At the DFT (PBEsol) level, the band of the O-H stretch of weakly hydrogen-bonded OH bonded to Hf and Si (one mode per cell) at the reacting site after the step In-O-H* + HfCl4 → In-O-HfCl3* + HCl (earlier: InMe3 binds at O-H and loses Me as CH4, then H2O replaces the grafted group's Me with OH, releasing CH4 (twice)) on low-cristobalite SiO2(101) (single-silanol coverage: 4.9 nm⁻²) (simulation cell of 1.6 nm²) (remark: such values missed their lab check in r2SCAN+rVV10; another conformer than in r2SCAN+rVV10; the product may have lower forms) shows a harm. freq. of 3048 cm⁻¹.
According to DFT (PBEsol), the band of the S-H stretch of hydrogen-bonded SH2 bonded to Zn (the lower in wavenumber of 2 such; one mode per cell) at the reacting site before the step S-H* + HfCl4 → S-HfCl3* + HCl on H2S-covered zinc-blende ZnS(110) (one molecule per topmost Zn, degree of dissociation into SH and H equal to 1/3) (simulation cell of 1.2 nm²) has a harm. freq. of 1862 cm⁻¹.
At the rev-vdW-DF2 level, the band of the symmetric C-H stretch of CH3 bonded to N (8 modes per cell) at the reacting site after the step Hf(NMe2)4 → Hf(NMe2)3* + NMe2* on bare GaN(10-10) (1.0 nm² cell) (remark: the product may have lower forms) shows a harmonic freq. (intensity-weighted avg.) of 2867 cm⁻¹.
At the PBEsol at r²SCAN's lattice level, the vacancy-silicon pair (V_In–Si_In) in InP (charge -1, C1 symmetry, local vibrational mode: the highest of 7, mainly a stretch of P-Si) shows a harmonic frequency calculated in the 64-atom host supercell with one k-point of 434 cm⁻¹.
According to r2SCAN meta-GGA, the oxygen-oxygen pair (O_i–O_i) in polar orthorhombic HfO2 [#29] (charge +2, at a 3-fold site of O, C1 symmetry, local vibrational mode: the 2nd highest of 3, mainly a stretch of O-O) (remark: its lab check passed, but had no case like this) has a harm. freq. of 905 cm⁻¹, a harmonic wavenumber with ¹⁸O in place of ¹⁶O at one nearby O and at the O with the shortest nearest-neighbour distance among the defect's 3 of 880 cm⁻¹ and a harmonic LVM frequency (¹⁸O instead of ¹⁶O on one atom 1.47 Å away from the defect oxygen) of 881 cm⁻¹.
According to RPBE at r²SCAN's lattice, the hydrogen-vacancy pair (H_i–V_O) in tetragonal GeO2 (charge +1, C2v symmetry, local vibrational mode: the 3rd highest of 3) (remark: the H fills the vacancy) has a harm. freq. of 908 cm⁻¹.
At the rev-vdW-DF2 level, the band of the Ru-C stretch of CH bonded to two C and Ru (mixed with the skeletal bend at CH bonded to two C and Ru; the higher in wavenumber of 2 such; one mode per cell) at the reacting site after the step Ru(chd)(CO)3 → Ru(chd)(CO)2* + CO (chd = 1,3-cyclohexadiene) on hydroxylated α-Al2O3(0001), with 15.3 bridging OH per nm² (1.4 nm² cell) (remark: such values missed their lab check in r2SCAN+rVV10; the product may have lower forms; less sure, as it couples to atoms that were held) shows a harm. freq. of 428 cm⁻¹.
According to HSE06 at r²SCAN's lattice, the nitrogen-hafnium pair (N_i–Hf_Al) in AlN (charge 0, Cs symmetry, local vibrational mode: the only one) has a harm. freq. of 1155 cm⁻¹.
According to r2SCAN meta-GGA, the nitrogen-gallium pair (N_O–Ga_Zr) in m-O2Zr (charge +4, at a 3-fold site of O, C1 symmetry, local vibrational mode: the 2nd highest of 3, mainly a stretch of O-N) (remark: its lab check passed, but had no case like this; the structure may be metastable in r2SCAN) has a harm. freq. of 1319 cm⁻¹, a localised-mode wavenumber in the harmonic approximation for ¹⁵N rather than ¹⁴N on the defect's N site of 1292 cm⁻¹ and a harmonic wavenumber after ¹⁶O → ¹⁸O isotopic substitution of one oxygen atom 1.26 Å from the defect's nitrogen of 1292 cm⁻¹.
According to r²SCAN+rVV10, the band of the N-C stretch of CH3 bonded to N (mixed with the C-C stretch of CH3 bonded to C; N-C stretch of CH2 bonded to C and N; 2 modes per cell) at the reacting site after the step N-H* + Hf(NEtMe)4 → N-Hf(NEtMe)3* + HNEtMe on (2×1)-reconstructed Si(100) surface with each dimer capped by one NH2 and one H and all NH2 on the same side of the row (simulation cell of 1.2 nm²) (remark: the product may have lower forms) has a harmonic freq. (intensity-weighted avg.) of 997 cm⁻¹.
At the r²SCAN+rVV10 level, the band of the Si-N stretch of NH bonded to C and Si (mixed with the rock of SiH2 bonded to N and O; one mode per cell) at the reacting site before the step O-H* + O-SiH2(NHtBu)* → (O)2SiH2* + tBuNH2 (earlier: SiH2(NHtBu)2 binds at O-H and loses NHtBu as tBuNH2) on amorphous InGaZnO4 surface carrying 6.9 × 10¹⁴ OH/cm² (simulation cell of 1.2 nm²) (remark: such values missed their lab check in r2SCAN+rVV10; one small patch, and a learned potential made the glass) shows a harm. freq. of 617 cm⁻¹.
At the PBEsol at r²SCAN's lattice level, Si on Hf's site next to interstitial O in HfZrO4 [Pc] (polar orthorhombic phase, Hf and Zr in alternate (001) planes, charge -2, at a 3-fold site of O, C1 symmetry, local vibrational mode: the 2nd highest of 3 found about its light atoms, mainly a stretch of O-Si) (remark: its lab check passed, but had no case like this; may lie within the host's longitudinal optical band) shows a harm. freq. of 800 cm⁻¹.
At the rev-vdW-DF2 level, the band of the Ir-C stretch of CH3 bonded to Al and Ir (one mode per cell) at the reacting site before the step Cl* + AlMe2* → AlMe2Cl (earlier: AlMe2Cl monomer dissociates at its bond to Cl) on bare Ir(111) surface (simulation cell of 1.0 nm²) (remark: such values missed their lab check in r2SCAN+rVV10) shows a harm. freq. of 438 cm⁻¹.
According to HSE06 at r²SCAN's lattice, the nitrogen-molybdenum pair (N_O–Mo_In) in bixbyite In2O3 (charge +2, C1 symmetry, local vibrational mode: the highest of 4 found about its light atoms, mainly a stretch of Mo-N) (remark: its lab check passed, but had no case like this) has a harm. freq. of 963 cm⁻¹.
According to rev-vdW-DF2, the band of the symmetric Cu-O stretch of O bonded to three Cu (one mode per cell) at the reacting site after the step MoO2Cl2 → MoOCl2* + O* on bare Cu(111) (0.9 nm² cell) (remark: such values missed their lab check in r2SCAN+rVV10; the product may have lower forms) has a harm. freq. of 498 cm⁻¹.
According to DFT (PBEsol), the band of the bend of SiH bonded to three Ru (the higher in wavenumber of 2 such; one mode per cell) at the reacting site after the step SiH3(NiPr2) → SiH3* + NiPr2* on bare Ru(0001) (1.0 nm² cell) (remark: such values missed their lab check in r2SCAN+rVV10; the product may have lower forms) has a harm. freq. of 590 cm⁻¹.